Computed values

formula & space group & system & functional & constant-relaxation-time thermoelectric power for 10²⁰ electrons/cm³ at 300 K [μV K⁻¹] & S (p-type, 10²⁰ cm⁻³, 300 K, constant τ) [μV K⁻¹] \\
\hline
AuTe2Cl & No. 63 & temperature: 300, doping: 20 & a constant relaxation time in r²SCAN with spin-orbit coupling & -8 & 7 \\
MgS2 & No. 205 & temperature: 300, doping: 20 & a constant relaxation time in r²SCAN & -274 & 261 \\
Bi2SeCl & No. 166 & temperature: 300, doping: 20 & a constant relaxation time in r²SCAN with spin-orbit coupling & -135 & 144 \\
Sb4Te2Se & No. 166 & temperature: 300, doping: 20 & a constant relaxation time in LDA with spin-orbit coupling & -108 & 79 \\
cubic cuprous nitride & - & temperature: 300, doping: 20 & a constant relaxation time in r²SCAN & -98 & 190 \\
Bi2Sb2Te3 & R-3m & temperature: 300, doping: 20 & a constant relaxation time in r²SCAN with spin-orbit coupling & -121 & 80 \\
ordered Sn0.5Ge0.5I2 & No. 4 & temperature: 300, doping: 20 & a constant relaxation time in r²SCAN with spin-orbit coupling & -208 & 160 \\
tetragonal thallium indium selenide & - & temperature: 300, doping: 20 & a constant relaxation time in r²SCAN & -70 & 76 \\